Cu3Ge(001) on a Cu(100) substrate, coincidence cell 2 was studied in r2SCAN+rVV10, where its interface separation energy equals 2.90 J/m², its closest atomic contact across the interface equals 2.41 angstrom and its work function of Cu3Ge minus that of Cu equals 0.0901 eV.
Cu(110) on a SrNb2O6(010) substrate was studied in r2SCAN+rVV10 (remark: this method failed a lab check: work of separation), where its interface separation energy equals 1.12 J/m².
Within r2SCAN+rVV10, InGaSb2(100) [zincblende (110)] on a BeTe(110) substrate is found to have an interface separation energy of 0.343 J/m², a closest atomic contact across the interface of 2.33 angstrom and an interfacial dipole shift of -0.0300 eV.
Ti3SiC2(10-12) on an ErNiSb(110) substrate was studied in r2SCAN+rVV10 (remark: this method failed a lab check: work of separation), where its interface separation energy equals 2.22 J/m².
Ag(100) on a RuAs2(101) substrate was studied in r2SCAN+rVV10 (remark: this method failed a lab check: work of separation), where its interface separation energy equals 1.96 J/m².
Within r2SCAN+rVV10, Ru(10-10) on a Nb5Se4(110) substrate is found to have an interface separation energy of 2.76 J/m², a closest atomic contact across the interface of 2.41 angstrom and a work function of Ru minus that of Nb5Se4 of 1.06 eV.
GeSe(100) on a CaAl4O7(100) substrate was studied in r2SCAN+rVV10, where its interface separation energy equals 0.528 J/m², its closest atomic contact across the interface equals 1.88 angstrom and its interfacial dipole shift equals 1.55 eV.
Ti5Si3(0001) on a SrZn2As2(0001) substrate was studied in r2SCAN+rVV10 (remark: this method failed a lab check: work of separation), where its interface separation energy equals 2.86 J/m².
AlF3(0001) on a BaMg2Bi2(0001) substrate was studied in r2SCAN+rVV10, where its interface separation energy equals 0.949 J/m², its closest atomic contact across the interface equals 1.97 angstrom and its interfacial dipole shift equals 1.05 eV.
Within r2SCAN+rVV10, SrO2(001) on a Ba2SnO4(001) substrate is found to have an interface separation energy of 0.550 J/m², a closest atomic contact across the interface of 2.53 angstrom and an interfacial dipole shift of 0.317 eV.
Within r2SCAN+rVV10, Co2FeAl(111) on a Sm2O2S(0001) substrate (remark: this method failed a lab check: work of separation) is found to have an interface separation energy of 2.49 J/m².
Au(110) on a ZnPtF6(12-32) substrate was studied in r2SCAN+rVV10 (remark: this method failed a lab check: work of separation), where its interface separation energy equals 0.596 J/m².
RuAl(110) on a Ti(0001) substrate was studied in r2SCAN+rVV10, where its interface separation energy equals 5.24 J/m², its closest atomic contact across the interface equals 2.32 angstrom and its work function of RuAl minus that of Ti equals 0.141 eV.
GaSb(110) on a CuInTe2(110) substrate was studied in r2SCAN+rVV10, where its interface separation energy equals 1.10 J/m², its closest atomic contact across the interface equals 2.53 angstrom and its interfacial dipole shift equals -0.0286 eV.
Within r2SCAN+rVV10, P2O5(100) on an InP(110) substrate is found to have an interface separation energy of 0.186 J/m², a closest atomic contact across the interface of 2.49 angstrom and an interfacial dipole shift of -0.186 eV.
GeAsSe(001) on an AgTaF6(001) substrate was studied in r2SCAN+rVV10, where its interface separation energy equals 0.571 J/m², its closest atomic contact across the interface equals 2.65 angstrom and its interfacial dipole shift equals -1.28 eV.
Na(111) on a Zr2InN(0001) substrate was studied in r2SCAN+rVV10, where its interface separation energy equals 1.28 J/m², its closest atomic contact across the interface equals 3.18 angstrom and its work function of Na minus that of Zr2InN equals -1.89 eV.
Within r2SCAN+rVV10, R3m InSe(0001) on P4mm PbTiO3(100) is found to have an interface separation energy of 0.339 J/m², a closest atomic contact across the interface of 3.06 angstrom and an interfacial dipole shift of -0.0579 eV.
Within r2SCAN+rVV10, Zn2SnO4(010) [spinel (110)] on a HoNiSb(110) substrate, coincidence cell 3 is found to have an interface separation energy of 2.90 J/m², a closest atomic contact across the interface of 2.06 angstrom and an interfacial dipole shift of 0.745 eV.
Within r2SCAN+rVV10, tetragonal MoO2(100) on a MoB2(10-14) substrate is found to have an interface separation energy of 1.84 J/m², a closest atomic contact across the interface of 1.45 angstrom and a work function of MoO2 minus that of MoB2 of 0.514 eV.
Rh(001) on Bi2O3(010) (bismite structure) was studied in r2SCAN+rVV10 (remark: this method failed a lab check: a work of adhesion's change between two substrates), where its work of interfacial separation per unit area equals 1.43 J/m², its work of adhesion W_ad (at most 2γ_metal) equals 1.43 J/m² and its contact angle θ equals 122 °.
Within r2SCAN+rVV10, Sn(110) on a Mo2B(211) substrate is found to have an interface separation energy of 2.76 J/m², a closest atomic contact across the interface of 2.32 angstrom and a work function of Sn minus that of Mo2B of -0.203 eV.
SmRh(110) on a MoB2(10-14) substrate was studied in r2SCAN+rVV10, where its interface separation energy equals 3.12 J/m², its closest atomic contact across the interface equals 2.07 angstrom and its work function of SmRh minus that of MoB2 equals -1.35 eV.
Within r2SCAN+rVV10, GeS(100) on a NaCl(110) substrate is found to have an interface separation energy of 0.275 J/m², a closest atomic contact across the interface of 3.02 angstrom and an interfacial dipole shift of 0.0532 eV.